ThAgSbO (space group P4/nmm) | r²SCAN | shear modulus 49 GPa | Young's modulus 126 GPa
triclinic CoPd$_5$Pb$_2$Bi$_2$Se$_4$ (space group P1) | r²SCAN (remark: the magnetic order is undecided) | largest atomic moment 1.69 μB | magnetisation 0.06 T | size of the spin polarisation at Fermi level 19 % | lead of parallel spins over the best other order 0.0 meV per magnetic atom
orthorhombic Ti$_3$PtP$_2$ (space group Pmma) | r2SCAN+rVV10 | largest atomic moment 0.56 μB | magnetisation 0.00 T | size of the spin polarisation at Fermi level 0.00 % | lead of parallel spins over the best other order -13 meV per magnetic atom
hexagonal Sc$_2$Mn$_3$Co (space group P6$_3$/mmc), (11-20) surface, without spin polarization | GGA-PBEsol | work function 3.71 eV
BaCuRuO5 (space group P42/mmc) | r²SCAN | energy of formation -1.48 eV/atom
tetragonal YVGe (space group I4/mmm), double counting: fixed, bands: r2scan, kelvin: 600 | r2SCAN+DMFT at 600 K with a fixed double counting, paramagnetic | paramagnet's gap by DMFT 0.0 eV
monoclinic magnesium scandium sulfide (space group Cm) | r²SCAN | energy of formation -2.00 eV/atom
trigonal Nb$_{11}$Tc$_7$O$_{52}$ (space group P3) | r²SCAN | volume 14.8 Å³/atom
tetragonal MnRhO$_4$ (space group I4$_1$md) | r²SCAN | net moment 0.00 μB/atom
monoclinic Ni$_5$SbTe$_7$ (space group C2/m), without spin polarization | r2SCAN+rVV10 | density 7.89 g/cm³ | cohesive energy 3.69 eV/atom | states at Fermi level 0.54 per eV per atom
CoRu2 (space group R-3m) | r²SCAN (remark: the magnetic order is undecided) | largest atomic moment 2.04 μB | magnetisation 0.56 T | size of the spin polarisation at Fermi level 32 % | lead of parallel spins over the best other order 1 meV per magnetic atom
hexagonal ScNiAs (space group P-62m) | r2SCAN+rVV10 | density 6.58 g/cm³ | energy above competing phases 39 meV/atom | cohesive energy 5.13 eV/atom | states at Fermi level 0.29 per eV per atom
monoclinic Gd$_2$Ni$_2$O$_5$ (space group P2$_1$/m) | r2SCAN+U | calculated least direct gap 2.44 eV
monoclinic CoMnF$_6$ (space group C2/c) | r2SCAN+U | volume 12.2 Å³/atom
Cs4Li2Cu4CoAlF24 (space group P2/m) | r2SCAN+U | energy of formation -2.49 eV/atom
tetragonal nickel dioxide (space group P4$_2$/mnm), double counting: following, bands: r2scan, kelvin: 600 | r2SCAN+DMFT at 600 K, paramagnetic | paramagnet's largest lasting local moment along one axis by DMFT 0.01 μB | largest instantaneous local moment along one axis by DMFT 1.17 μB